DFT results

## the reaction Rh(CF3C(O)CC(CF3)O)(CO)2* → Rh(CO)2* + CF3C(O)CC(CF3)O* on Rh(111)
harmonic transition-state theory on r2SCAN+rVV10//rev-vdW-DF2 results
remark: the same calculation in rev-vdW-DF2 missed its lab check on barriers; the saddle has no imaginary mode on a rigid slab; the barrier may be far too high, as the path may not begin at the reactant's lowest pose; the slab's lower magnetic state isn't used
log10 of the forward rate constant in s⁻¹ (200 °C): 8.5
log10 of the forward rate constant in s⁻¹ (300 °C): 9.3
log10 of the forward rate constant in s⁻¹ (400 °C): 9.8

## the reaction Ir(C2H4)2(Cp)* → Ir(C2H4)2* + (Cp)* on Ir(111) precovered with 5.0 O per nm², 1.61 nm² cell
harmonic transition-state theory on rev-vdW-DF2 results
remark: this method missed its lab check on clean surfaces' barriers; the saddle is mainly another motion than the bond's breaking; may be too fast, as any rise to the separated fragments isn't counted
log10 of the forward rate constant in s⁻¹ (200 °C): 1.5
log10 of the forward rate constant in s⁻¹ (300 °C): 3.3
log10 of the forward rate constant in s⁻¹ (400 °C): 4.5

## Ru(acac)3* -> Ru(acac)2* + acac* on Ru(10-15), CH<sub>3</sub> precoverage 4.1 per nm², 1.69 nm² cell, acac: acetylacetonate
harmonic transition-state theory on RPBE//rev-vdW-DF2 results
remark: may be too fast, as any rise to the separated fragments isn't counted; the reactant is unbound in this method, so this means little
log10 of the forward rate constant in s⁻¹ (200 °C): 4.1
log10 of the forward rate constant in s⁻¹ (300 °C): 5.5
log10 of the forward rate constant in s⁻¹ (400 °C): 6.4